Calculated properties

Task: estimate the r²SCAN+rVV10 result for C12H22N6O10 (space group P-1).
Answer: B/G ratio 2.61, speed of sound (longitudinal) 3.70 km s⁻¹, transverse elastic wave velocity v_t 1.87 km s⁻¹, average speed of sound 2.09 km s⁻¹, Debye temperature (Θ_D) 304 K and minimal lattice thermal conductivity (k_min) 0.98 W m⁻¹ K⁻¹

Task: estimate the r²SCAN+U result for Mn15O20Br6 (space group Fm-3m).
Answer: B/G ratio 2.14, speed of sound (longitudinal) 6.59 km s⁻¹, transverse elastic wave velocity v_t 3.54 km s⁻¹, average speed of sound 3.95 km s⁻¹, Debye temperature (Θ_D) 493 K and minimal lattice thermal conductivity (k_min) 1.3 W m⁻¹ K⁻¹

Q: What does r²SCAN give for SrGaC (space group C2/m) (remark: metallic, and in good metals electrons carry most of the heat)?
A: The B/G ratio is 1.61, the speed of sound (longitudinal) is 4.55 km s⁻¹, the transverse elastic wave velocity v_t is 2.65 km s⁻¹, the average speed of sound is 2.94 km s⁻¹, the Debye temperature (Θ_D) is 311 K and the minimal lattice thermal conductivity (k_min) is 0.69 W m⁻¹ K⁻¹.

Q: What does r²SCAN give for K2Ag2GeS4 (space group Fddd)?
A: The B/G ratio is 2.17, the speed of sound (longitudinal) is 3.31 km s⁻¹, the transverse elastic wave velocity v_t is 1.77 km s⁻¹, the average speed of sound is 1.98 km s⁻¹, the Debye temperature (Θ_D) is 201 K and the minimal lattice thermal conductivity (k_min) is 0.45 W m⁻¹ K⁻¹.

Q: What does r²SCAN give for LaRhPtGa2 (space group P4/nmm) (remark: metallic, and in good metals electrons carry most of the heat)?
A: The B/G ratio is 3.61, the speed of sound (longitudinal) is 4.20 km s⁻¹, the transverse elastic wave velocity v_t is 1.89 km s⁻¹, the average speed of sound is 2.13 km s⁻¹, the Debye temperature (Θ_D) is 237 K and the minimal lattice thermal conductivity (k_min) is 0.62 W m⁻¹ K⁻¹.

Task: estimate the r²SCAN result for yttrium orthovanadate (YVO4) (space group P4/nbm).
Answer: B/G ratio 2.40, speed of sound (longitudinal) 7.01 km s⁻¹, transverse elastic wave velocity v_t 3.63 km s⁻¹, average speed of sound 4.06 km s⁻¹, Debye temperature (Θ_D) 533 K and minimal lattice thermal conductivity (k_min) 1.5 W m⁻¹ K⁻¹

Q: What does r²SCAN give for TlBS2 (space group R-3m)?
A: The B/G ratio is 1.88, the speed of sound (longitudinal) is 2.63 km s⁻¹, the transverse elastic wave velocity v_t is 1.47 km s⁻¹, the average speed of sound is 1.63 km s⁻¹, the Debye temperature (Θ_D) is 175 K and the minimal lattice thermal conductivity (k_min) is 0.40 W m⁻¹ K⁻¹.

Q: What does r²SCAN give for WCr3 (space group Fm-3m) (remark: metallic, and in good metals electrons carry most of the heat)?
A: The B/G ratio is 1.32, the speed of sound (longitudinal) is 5.75 km s⁻¹, the transverse elastic wave velocity v_t is 3.53 km s⁻¹, the average speed of sound is 3.89 km s⁻¹, the Debye temperature (Θ_D) is 488 K and the minimal lattice thermal conductivity (k_min) is 1.3 W m⁻¹ K⁻¹.

Q: What does r²SCAN give for Ga2(HPO3)3 (space group P63/m)?
A: The B/G ratio is 1.54, the speed of sound (longitudinal) is 4.53 km s⁻¹, the transverse elastic wave velocity v_t is 2.67 km s⁻¹, the average speed of sound is 2.96 km s⁻¹, the Debye temperature (Θ_D) is 389 K and the minimal lattice thermal conductivity (k_min) is 1.1 W m⁻¹ K⁻¹.

Q: What does r²SCAN give for KCoAu3(CN)6 (space group P312)?
A: The B/G ratio is 3.00, the speed of sound (longitudinal) is 3.33 km s⁻¹, the transverse elastic wave velocity v_t is 1.60 km s⁻¹, the average speed of sound is 1.80 km s⁻¹, the Debye temperature (Θ_D) is 203 K and the minimal lattice thermal conductivity (k_min) is 0.52 W m⁻¹ K⁻¹.

Q: What does r²SCAN give for Rb2Zn(SeO4)2·6H2O (space group P21/c)?
A: The B/G ratio is 2.73, the speed of sound (longitudinal) is 3.66 km s⁻¹, the transverse elastic wave velocity v_t is 1.82 km s⁻¹, the average speed of sound is 2.04 km s⁻¹, the Debye temperature (Θ_D) is 268 K and the minimal lattice thermal conductivity (k_min) is 0.79 W m⁻¹ K⁻¹.

Q: What does r²SCAN give for Sr2CaRh4Sn3 (space group P-4m2) (remark: metallic, and in good metals electrons carry most of the heat)?
A: The B/G ratio is 3.09, the speed of sound (longitudinal) is 4.15 km s⁻¹, the transverse elastic wave velocity v_t is 1.97 km s⁻¹, the average speed of sound is 2.22 km s⁻¹, the Debye temperature (Θ_D) is 233 K and the minimal lattice thermal conductivity (k_min) is 0.56 W m⁻¹ K⁻¹.